Simulation summary

Calculations on a silicon antisite on the nitrogen site in beta-Si₃N₄ (P6₃/m, no. 176) (charge +2, spin 1/2, on the N site with 3 Si at a mean 1.73 Å, about C1 symmetry, nucleus: N with 3 Si at 1.71 to 1.74 Å, 2.97 Å from the atom with the most spin) with r2SCAN on HSE06 geometries (remark: in a test radical the isotropic part was over 25% off the all-electron value) yield an a_iso(¹⁴N) of 14.0 MHz and a dipolar hyperfine coupling T of ¹⁴N (A∥ = A_iso + 2T) of 4.16 MHz.